Simulation summary

LaYO3 (lanthanum yttrium oxide) (space group #156) / LDA / volume: 14.3 Å³/atom
GaAlN2 (space group #46) / PBEsol (remark: doubtful: it includes the strain energy of another functional's geometry) / energy relative to the P-4m2 order: 1.679 meV/atom
Cu2ZnTiS4 (space group #31) / MACE-MPA-0 (machine-learned potential) / energy of formation: -0.75 eV/atom
Ag3Au3Sn2 (space group #6), on the lattice of Ag3Cu3Sn2 / PBEsol / density of states within about 0.2 eV of the Fermi level: 0.271 states/eV per atom
Ge2SeTe (space group #123), at 1.5 GPa / LDA / shear modulus (Hill average): 49.55 GPa / Young's modulus (Hill average): 119.7 GPa / elastic constant C11: 132.1 GPa / elastic constant C12: 69.06 GPa / elastic constant C13: 3.56 GPa / elastic constant C33: 198.9 GPa
Sc3PO7 (space group #160) / PBE / calculated band gap: 4.76 eV
AuAg2CuIn12 (space group #25), +1.6% biaxial strain in the (100) plane / PBEsol / density of states within about 0.4 eV of the Fermi level: 0.358 states/eV per atom / mean in-plane stress, positive in tension: 1.045 GPa
Ag2YInTe4 (space group #82) / PBE0@PBE / calculated smallest direct gap: 2.592 eV